Simulation summary

## SnPt2Pd4Si2 (No. 6)
DFT (r2SCAN) results
density ρ: 11.96 g/cm³
cohesive energy: 5.14 eV atom⁻¹
DOS at EF: 0.19 per eV per atom

## InGa3Sb3As (Pmn21)
hybrid DFT (HSE06) results
theoretical band gap including spin-orbit coupling: 0.28 eV
energy above the lowest-energy combination of other phases: 37 meV atom⁻¹

## CrCa7Sr8O16 (No. 2)
r2SCAN0 results
theoretical bandgap energy: 4.07 eV

## TaCu7AcBa16Te7O48 (No. 83)
r2SCAN+U results
net magnetic moment μ: 0.00 μB per atom

## AgTlI2 (No. 140)
DFT (r2SCAN) results
ΔEf: -0.54 eV atom⁻¹

## BiLi7Te2 (No. 71)
r2SCAN+rVV10 results
G: 22 GPa
elastic modulus (E): 51 GPa

## Ga36AsN35 (P3m1), interstitial H
the study of a defect (r2SCAN, against HSE06's band edges) results
E_form (mid-gap Fermi level, growth conditions favoring the defect): 1.81 eV

## ScLaBaO4 (No. 62)
DFT (r2SCAN) results
me*: 0.81 m₀

## tantalum hemicarbide (No. 186), (10-10) face
DFT-PBEsol results
γ_surf: 3.06 J/m²

## Mg3TeSe2 (No. 164), (01-11) face
DFT (r2SCAN) results
γ_surf: 0.38 J/m²

## Al4Co3Fe (No. 229), (211) face, nonmagnetic calculation
DFT (r2SCAN) results
γ_surf: 3.05 J/m²

## Re23Ti3Si3 (No. 160)
DFT (r2SCAN) results
net magnetic moment μ: 0.00 μB per atom

## Ti5Nb3B8C4 (R3m), no spin
DFT (r2SCAN) results
density ρ: 5.71 g/cm³
cohesive energy: 7.07 eV atom⁻¹
DOS at EF: 0.225 per eV per atom

## Cu4Te5Se (No. 59), (021) face
DFT (r2SCAN) results
γ_surf: 0.28 J/m²

## Mo2SiSe4S2 (No. 14)
DFT (r2SCAN) results
B0: 22 GPa

## Rb12Zn17GeS24 (C2)
DFT (r2SCAN) results
mean atomic volume: 24.4 Å³/atom